- orthorhombic NdCrO3, at 300 K: r2SCAN+U 50% thermal conductivity accumulation frequency 59 cm⁻¹, 90% thermal conductivity accumulation frequency 234 cm⁻¹
- rhombohedral ordered Cd0.2Zn0.8Se (R3m, #160), at 300 K: r2SCAN 50% thermal conductivity accumulation frequency 39 cm⁻¹, 90% thermal conductivity accumulation frequency 93 cm⁻¹
- ZnSc2Se4 spinel, at 600 K: r2SCAN 50% thermal conductivity accumulation frequency 43 cm⁻¹, 90% thermal conductivity accumulation frequency 111 cm⁻¹
- TmBi2O4Cl (P4/mmm), at 300 K: r2SCAN 50% thermal conductivity accumulation frequency 61 cm⁻¹, 90% thermal conductivity accumulation frequency 314 cm⁻¹
- orthorhombic LiCaVO4 (Cmcm, #63), at 300 K: r2SCAN 50% thermal conductivity accumulation frequency 75 cm⁻¹, 90% thermal conductivity accumulation frequency 195 cm⁻¹
- tetragonal SnVO4 (I41md, #109), at 300 K: r2SCAN+U 50% thermal conductivity accumulation frequency 86 cm⁻¹, 90% thermal conductivity accumulation frequency 270 cm⁻¹
- tetragonal Y2Ti2O5S2 (I4/mmm, #139), at 600 K: r2SCAN 50% thermal conductivity accumulation frequency 84 cm⁻¹, 90% thermal conductivity accumulation frequency 330 cm⁻¹
- rhombohedral Sr6CaSn(BO3)6 (R-3, #148), at 300 K: r2SCAN 50% thermal conductivity accumulation frequency 50 cm⁻¹, 90% thermal conductivity accumulation frequency 167 cm⁻¹
- calcite-type ScBO3, at 600 K: r2SCAN 50% thermal conductivity accumulation frequency 135 cm⁻¹, 90% thermal conductivity accumulation frequency 296 cm⁻¹
- rhombohedral KLi6TaO6 (R-3m, #166), at 300 K: r2SCAN 50% thermal conductivity accumulation frequency 72 cm⁻¹, 90% thermal conductivity accumulation frequency 300 cm⁻¹
- monoclinic Sr4Zr4O11 (Pm, #6), at 300 K: r2SCAN 50% thermal conductivity accumulation frequency 65 cm⁻¹, 90% thermal conductivity accumulation frequency 343 cm⁻¹
- CaNiRuO6 (C2), at 300 K: r2SCAN+U 50% thermal conductivity accumulation frequency 70 cm⁻¹, 90% thermal conductivity accumulation frequency 166 cm⁻¹
- triclinic Bi2FeTiO6 (P1, #1), at 300 K: r2SCAN+U 50% thermal conductivity accumulation frequency 40 cm⁻¹, 90% thermal conductivity accumulation frequency 196 cm⁻¹
- rhombohedral ordered LiTa0.125Nb0.875O3 (R3, #146), at 600 K: r2SCAN 50% thermal conductivity accumulation frequency 72 cm⁻¹, 90% thermal conductivity accumulation frequency 280 cm⁻¹
- orthorhombic Ru2Si (Pnma, #62), at 600 K: r2SCAN 50% thermal conductivity accumulation frequency 79 cm⁻¹, 90% thermal conductivity accumulation frequency 186 cm⁻¹
- spinel Y2ZnSe4, at 600 K: r2SCAN+rVV10 50% thermal conductivity accumulation frequency 32 cm⁻¹, 90% thermal conductivity accumulation frequency 92 cm⁻¹
- Mg2PdO4 (Imma), at 300 K: r2SCAN 50% thermal conductivity accumulation frequency 83 cm⁻¹, 90% thermal conductivity accumulation frequency 200 cm⁻¹
- monoclinic MgSiAsP (Cc, #9), at 300 K: r2SCAN 50% thermal conductivity accumulation frequency 51 cm⁻¹, 90% thermal conductivity accumulation frequency 132 cm⁻¹
- trigonal Ba3Sb2 (P-3m1, #164), at 600 K: r2SCAN+rVV10 50% thermal conductivity accumulation frequency 29 cm⁻¹, 90% thermal conductivity accumulation frequency 80 cm⁻¹
- rhombohedral Mn2GaCr3Se8 (R-3m, #166), at 600 K: r2SCAN 50% thermal conductivity accumulation frequency 41 cm⁻¹, 90% thermal conductivity accumulation frequency 108 cm⁻¹
- orthorhombic Zn2BeO3 (Imm2, #44), at 600 K: r2SCAN 50% thermal conductivity accumulation frequency 87 cm⁻¹, 90% thermal conductivity accumulation frequency 262 cm⁻¹
- 4H-AlN, at 300 K: r2SCAN 50% thermal conductivity accumulation frequency 202 cm⁻¹, 90% thermal conductivity accumulation frequency 391 cm⁻¹
- trigonal Ca3Al3SbSi2O14 (P321, #150), at 300 K: r2SCAN 50% thermal conductivity accumulation frequency 116 cm⁻¹, 90% thermal conductivity accumulation frequency 487 cm⁻¹
- trigonal Cu2ScInO4 (P-3m1, #164), at 600 K: r2SCAN 50% thermal conductivity accumulation frequency 61 cm⁻¹, 90% thermal conductivity accumulation frequency 186 cm⁻¹